* Mn2SrBa2O6 (I4/mmm): PBE+U magnetization M 0.7 μB/atom
* MnPt (P4/mmm), +4.5% [100]/[001] shear strain: RPBE magnetization M 0.0 μB/atom